PBEsol predicts that Nb1 W1 in P4/nmm has a volume per atom of 16 Å3/atom.
rev-vdW-DF2 gives Hf2 Se6 Ta1 in C2/m a mass per unit volume of 7.690 g/cc, an average nearest-neighbor distance ⟨d_NN⟩ of 2.635 angstrom, a unit-cell parameter a of 16.50 angstrom, a unit cell dimension b of 3.635 angstrom, a cell length c of 7.610 angstrom and a conventional unit cell angle β of 106.8 degrees.
r2SCAN+rVV10 gives Cl7 I1 Mo2 O2 in P1 (under biaxial strain of +0.75% in the (100) plane) an electron band mass of 1.50 mₑ.
SCAN predicts that Li1 N1 O3 in R-3c (+0.5% [1-100] uniaxial strain) (remark: doubtful) has an electron band mass of 3.93 mₑ.
r2SCAN predicts that a two-dimensional crystal of Br2 Cd1 has a calculated lowest direct band-gap energy E_dir of 3.939 eV.
AM05 gives Co2 Rh3 in Cmmm a net magnetization of 0.9 μB/atom.
HSE06 predicts that F1 O2 Rb1 Se1 in P21/m (remark: doubtful) has a directionally averaged hole effective mass (harmonic mean) of 3.711 mₑ.
MACE-MPA-0 (machine-learned potential) predicts that Ba2 Nb1 O6 Tl1 in Fm-3m has a bulk elastic modulus of 116 GPa.